r2SCAN gives the (0001) facet of Na2SO3 (sodium sulfite) (space group P-3, trigonal) (remark: may be polar) a surface formation energy of 0.80 J/m².